We ran PBE+D3 on ordered In0.8Ga0.2As0.2P0.2Sb0.6 (space group Cm, #8) and found that its mixing enthalpy with respect to Cm In4GaAs2Sb3 and Cm In4GaP2Sb3 is 0.166 meV/atom.